Nb3Rh [Pm-3n], Mo substituting for Rh, 1 in 8 by r²SCAN (remark: doubtful) -> substitution energy 1.17 eV
1T-titanium disulfide [P3̄m1], Pt_Ti center, 1 in 9 by SCAN+rVV10 (remark: doubtful: it includes the strain energy of another functional's geometry) -> substitution energy 3.59 eV
Ni₄Ti₃ [R3̄], Na_Ni center (14-fold site), 1 in 16 by AM05 (remark: doubtful: it includes the strain energy of another functional's geometry) -> substitution energy 3.15 eV
CoSi4 [I4/mmm], Zn substituting for Co, 1 in 5 by AM05 (remark: doubtful: it includes the strain energy of another functional's geometry) -> substitution energy 3.98 eV
GeBrAt [P3m1], I_At center, 1 in 9 by optPBE-vdW (remark: doubtful: it includes the strain energy of another functional's geometry) -> substitution energy -0.29 eV
MnMoWV [F4̄3m], Nb_V center, 1 in 8 by rSCAN (remark: doubtful: it includes the strain energy of another functional's geometry) -> substitution energy 0.40 eV
Cr₂WTiN₂ [P4mm], S_N center (next to 1 Cr, 1 Ti and 4 W), 1 in 8 by GGA-PBEsol -> substitution energy 3.94 eV
ZrCuGa [Pnma], Fe substituting for Cu, 1 in 8 by r²SCAN -> substitution energy 0.72 eV
NiAs-type SnPt, Si_Pt center, 1 in 16 by r2SCAN-L (remark: doubtful: it includes the strain energy of another functional's geometry) -> substitution energy 2.17 eV
Al₂W₃Zr₃C₄ [P3̄m1], Hf_W center (6-fold site), 1 in 12 by GGA-PBEsol (remark: doubtful) -> substitution energy -2.05 eV
rhombohedral perovskite CuLaO₃, P_Cu center, 1 in 8 by r2SCAN+SOC (remark: doubtful: it includes the strain energy of another functional's geometry) -> substitution energy -5.83 eV
Al₂GaSb₃ [P2], In_Ga center, 1 in 4 by PET-OMAD-S (machine-learned potential) -> substitution energy 0.15 eV